DFT results

SiBr$_{3}$I adsorbed on the (110) facet of Mo$_{5}$Si$_{3}$ with Si as the terminating layer by rev-vdW-DF2 → minimum adsorbate–surface I–Mo distance 2.81 Å, internal Br-Si bond length of the adsorbate 2.23 Å, internal Si-I bond length of the adsorbate 2.67 Å